When a palladium-on-silver substitution (Pd_Ag) in Ag₂HgGeTe₃S (Cm) is calculated with the study of a defect (r2SCAN+rVV10, against HSE06's band edges), the defect's formation energy in mid-gap, under the growth that favours it is 1.15 eV.
When interstitial cobalt (Coᵢ) in AgCuHgSiSe₄ (I4̄) is calculated with the study of a defect (r2SCAN, against HSE06's band edges), the defect's formation energy in mid-gap, under the growth that favours it is 1.17 eV and the interstitial's formation energy in mid-gap, from its element is 0.85 eV.
We ran the study of a defect (r2SCAN, against HSE06's band edges) on a vanadium-on-tin substitution in La₃SnO₆ (R3̄) and found that its defect's formation energy in mid-gap, under the growth that favours it is 0.10 eV.
We ran the study of a defect (r2SCAN, against HSE06's band edges) on the oxygen self-interstitial (Oᵢ) in ordered Ba₀.₂₅Sr₀.₇₅TiO₃ (I4mm) and found that its defect's formation energy in mid-gap, under the growth that favours it is 2.82 eV and its interstitial's formation energy in mid-gap, from its element is 1.72 eV.